MnNi5Al4 (P4/mmm); MACE-MPA-0 (machine-learned potential); volume 12 Å³/atom
CoFe4Nb (No. 216); r²SCAN (remark: doubtful); volume 13 Å³/atom
In5Pd (No. 123), [110] axis strained uniaxially by +1.5%; r²SCAN; density of states within about 0.2 eV of the Fermi level 0.361 states/eV per atom; energy relative to the unstrained cell 0.856 meV/atom; uniaxial stress, positive in tension 0.668 GPa
Sr2LiAuO4 (P4/mmm); r²SCAN; calculated smallest direct gap 1.669 eV